Calculated properties

Calculations on an extra Sb atom in amorphous Ru50Zr50 (relaxed from the largest voids, mean over sites) with r²SCAN (remark: a learned potential made the glass) yield a net Bader charge on Sb at the saddle point of the lowest-barrier jump of -0.99 e, a Bader volume of Sb at the transition state of the easiest hop of 26.3 Å3, a magnetic moment of Sb at the easiest hop's saddle of 0 μB and a Sb nearest-neighbor distance in the transition state of the easiest hop of 2.65 Å.

With r²SCAN, we obtain for Sb at the N position (Sb_N) in HfN (Fm-3m) a q_Bader(Sb) of -1.43 e, an atomic magnetic moment of antimony of 0 μB, a V_rel of 24.2 Å3, a shortest Sb-Hf interatomic distance of 2.55 Å and a shortest Sb-N interatomic distance of 3.25 Å.

With r²SCAN, we obtain for Sb at the Ta position (Sb_Ta) in Ta₄N₅ (I4/m) a q_Bader(Sb) of 2.37 e, an atomic magnetic moment of antimony of 0 μB, a V_rel of 5.7 Å3 and a shortest Sb-N interatomic distance of 2.10 Å.

With r²SCAN, we obtain for AlSb (F-43m) a Sb Bader charge in its SbAl_4 coordination unit of -1.75 e and an Al Bader charge in its AlSb_4 coordination unit of 1.75 e.